* gaseous ZrOI, name: iodooxozirconium: ωB97M-V//ωB97X-D3(BJ) (remark: not checked against measurements; spin-contaminated; probably a little low, as the bonds to iodine come out too short) E(neutral) − E(anion) with both at the neutral equilibrium geometry 1.51 eV, anion vertical electron detachment energy (VEDE) 1.63 eV
* gaseous PtCl(CO), name: carbonylchloroplatinum: ωB97M-V//ωB97X-D3(BJ) (remark: not checked against measurements; unsure, as CCSD(T) disagrees) E(neutral) − E(anion) with both at the neutral equilibrium geometry 3.16 eV, electron affinity E(optimized neutral) − E(optimized anion) 3.32 eV, anion vertical electron detachment energy (VEDE) 3.50 eV
* gaseous Ir(CO)(NH3), name: ammine(carbonyl)iridium: B2GP-PLYP-D3(BJ)//ωB97X-D3(BJ) (remark: not checked against measurements; includes a large, rough spin-orbit shift) E(neutral) − E(anion) with both at the neutral equilibrium geometry 0.69 eV, electron affinity E(optimized neutral) − E(optimized anion) 0.84 eV, anion vertical electron detachment energy (VEDE) 0.87 eV
* gaseous Ir(CO)2, name: dicarbonyliridium: B2GP-PLYP-D3(BJ)//ωB97X-D3(BJ) (remark: not checked against measurements; includes a large, rough spin-orbit shift) E(neutral) − E(anion) with both at the neutral equilibrium geometry 1.52 eV
* gaseous ReI3, name: rhenium triiodide: PBE0-D3(BJ)//ωB97X-D3(BJ) (remark: not checked against measurements; probably a little low, as the bonds to iodine come out too short) E(neutral) − E(anion) with both at the neutral equilibrium geometry 2.37 eV, anion vertical electron detachment energy (VEDE) 3.08 eV
* gaseous Ru(EtCp)Me, name: (ethylcyclopentadienyl)(methyl)ruthenium: B2GP-PLYP-D3(BJ)//ωB97X-D3(BJ) (remark: not checked against measurements; an electronic state is unsure) E(neutral) − E(anion) with both at the neutral equilibrium geometry 0.15 eV
* gaseous NiI(NH2), name: amidoiodonickel: CCSD(T)//ωB97X-D3(BJ) (remark: not checked against measurements; probably a little low, as the bonds to iodine come out too short) E(neutral) − E(anion) with both at the neutral equilibrium geometry 2.36 eV, anion vertical electron detachment energy (VEDE) 2.43 eV
* gaseous Ni(CO), name: carbonylnickel: PBE0-D3(BJ)//ωB97X-D3(BJ) (remark: not checked against measurements) E(neutral) − E(anion) with both at the neutral equilibrium geometry 0.58 eV, electron affinity E(optimized neutral) − E(optimized anion) 0.62 eV, anion vertical electron detachment energy (VEDE) 0.62 eV
* gaseous Mo(CO)2(NO), name: dicarbonyl(nitrosyl)molybdenum: ωB97M-V//ωB97X-D3(BJ) (remark: not checked against measurements; spin-contaminated; lacks the spin-orbit correction) E(neutral) − E(anion) with both at the neutral equilibrium geometry 1.26 eV
* gaseous Co(NH2)2, name: diamidocobalt: CCSD(T)//ωB97X-D3(BJ) (remark: not checked against measurements; spin-contaminated; not a one-electron transition, so may not be a spectrum's first strong band) E(neutral) − E(anion) with both at the neutral equilibrium geometry 0.92 eV
* gaseous GaI2, name: gallium diiodide: r²SCAN-D4//ωB97X-D3(BJ) (remark: not checked against measurements; probably a little low, as the bonds to iodine come out too short) E(neutral) − E(anion) with both at the neutral equilibrium geometry 2.33 eV, anion vertical electron detachment energy (VEDE) 3.32 eV
* gaseous ReO2, name: rhenium dioxide: ωB97M-V//ωB97X-D3(BJ) (remark: not checked against measurements) E(neutral) − E(anion) with both at the neutral equilibrium geometry 2.59 eV, electron affinity E(optimized neutral) − E(optimized anion) 2.61 eV, anion vertical electron detachment energy (VEDE) 2.67 eV